Computed values

USbBi (space group P4/nmm, no. 129), +3.6% biaxial strain in the (001) plane, other dimensions held by HSE06 → theoretical band gap 0.00 eV
Hf2ZrO (space group Cc, no. 9) by HISS → theoretical band gap 0.00 eV
InSCl (space group R3m, no. 160) by TASK → theoretical band gap 3.39 eV
C4H8N2O2Se (space group P-1, no. 2), at 4.5 GPa by HSE06+D3 → theoretical band gap 3.02 eV